First-principles data

HSE06+rVV10 on r2SCAN+rVV10 geometries run on one Sr atom on free-standing monolayer 1H-MoS2 with a vacancy of one Mo and three of its S neighbours (cut from the upper face), where it lands from above, in a periodic sheet of 77 atoms finished: HOMO level, with the atom-side vacuum level as zero = -4.89 eV, ε_LUMO relative to E_vac on the atom's side = -4.08 eV